DFT-r2SCAN run on praseodymium platinum boride PrPt4B (P6/mmm, no. 191), (10-11) face, a half layer of Pr termination above B finished: isotropic part of the surface stress tensor (positive for tension) = 1.0 N/m
DFT-r2SCAN run on Bi2O2Te (I4/mmm), (101) surface, ending in Bi over O finished: isotropic part of the surface stress tensor (positive for tension) = -0.2 N/m
DFT-r2SCAN run on titanium tantalum nitride TiTaN (Pnma, no. 62), (110) face, Ta termination above TiN finished: isotropic part of the surface stress tensor (positive for tension) = 2.1 N/m
r2SCAN+rVV10 run on barium selenide BaSe (Pm-3m, no. 221), (111) face, a half layer of Ba termination above Se finished: isotropic part of the surface stress tensor (positive for tension) = 0.6 N/m
r2SCAN+rVV10 run on Ba2GeSe2S2 (P2_1/m, no. 11), (010) face, Se termination above Ba2GeS2 finished: isotropic part of the surface stress tensor (positive for tension) = 0.0 N/m
DFT-r2SCAN run on ZnB3O4(OH)3 (P2_1/c, no. 14), (010) face, B termination above OH finished: isotropic part of the surface stress tensor (positive for tension) = 0.0 N/m
DFT-r2SCAN run on copper niobium telluride CuNbTe2 (P2_1/m, no. 11), (001) face, Cu termination above Te finished: isotropic part of the surface stress tensor (positive for tension) = 0.3 N/m
DFT-r2SCAN run on dysprosium iron germanide DyFe2Ge2 (I4/mmm, no. 139), (001) face, a half layer of Dy termination above Ge finished: isotropic part of the surface stress tensor (positive for tension) = 1.6 N/m
DFT-r2SCAN run on Ni2Pt3Zn (P4/mmm), (103) surface, ending in Ni2Pt3Zn over Ni2Pt3Zn finished: isotropic part of the surface stress tensor (positive for tension) = 2.4 N/m
DFT-r2SCAN run on Zr5AlSn3 intermetallic (P6_3/mcm, no. 193), (10-10) face, Sn termination above Zr finished: isotropic part of the surface stress tensor (positive for tension) = 2.4 N/m
DFT-r2SCAN run on anglesite (PbSO4) (Pnma), (101) surface, ending in Pb over 2 O finished: isotropic part of the surface stress tensor (positive for tension) = 0.2 N/m
DFT-r2SCAN run on strontium iridium germanide SrIr2Ge2 (I4/mmm, no. 139), (103) face, Ir termination above Ge finished: isotropic part of the surface stress tensor (positive for tension) = -0.4 N/m
DFT-r2SCAN run on Cr2VTe4 (C2/m), (20-1) surface, ending in Te over Cr, Te and V finished: isotropic part of the surface stress tensor (positive for tension) = 1.0 N/m
r2SCAN+rVV10 run on tetragonal TlS (I4/mcm, no. 140), (301) face, S termination above 2 Tl finished: isotropic part of the surface stress tensor (positive for tension) = 0.1 N/m
DFT-r2SCAN run on Tm2Pt intermetallic (Pnma, no. 62), (010) face, Tm2Pt termination above Tm2Pt finished: isotropic part of the surface stress tensor (positive for tension) = 0.1 N/m
DFT-r2SCAN run on Y5Zn4Al intermetallic (P4/mmm, no. 123), (110) face, Y5Zn4Al termination above Y5Zn4Al finished: isotropic part of the surface stress tensor (positive for tension) = 1.0 N/m
r2SCAN+U+rVV10 run on C8H16Mn3N6O16 (P-1), (011) surface, ending in H over H, OH, OH, OH, ONH, CO and C3H finished: isotropic part of the surface stress tensor (positive for tension) = 0.0 N/m
DFT-r2SCAN run on AlB2-type CrB2 (P6/mmm), (10-11) surface, ending in B over Cr finished: isotropic part of the surface stress tensor (positive for tension) = 4.9 N/m
DFT-r2SCAN run on CeAu4Cd2 intermetallic (I4/mmm, no. 139), (100) face, a half layer of CeCd2 termination above 2 Au finished: isotropic part of the surface stress tensor (positive for tension) = 0.5 N/m
DFT-r2SCAN run on Ba9In4N (I4/m), (110) surface, ending in Ba over In finished: isotropic part of the surface stress tensor (positive for tension) = 0.3 N/m
r2SCAN+rVV10 run on lead titanium oxide Pb2Ti3O8 (C2/m, no. 12), (31-1) face, O termination above O and Ti finished: isotropic part of the surface stress tensor (positive for tension) = 0.4 N/m
DFT-r2SCAN run on LaY2Cu2Al7 intermetallic (R-3m, no. 166), (01-12) face, CuAl2 termination above Y finished: isotropic part of the surface stress tensor (positive for tension) = 1.3 N/m
DFT-r2SCAN run on RbSbO2 (C2/c, no. 15), (11-1) face, O termination above Sb finished: isotropic part of the surface stress tensor (positive for tension) = -0.5 N/m
DFT-r2SCAN run on cubic perovskite EuPdH3, (111) face, a half layer of Pd termination above EuH3 finished: isotropic part of the surface stress tensor (positive for tension) = 0.7 N/m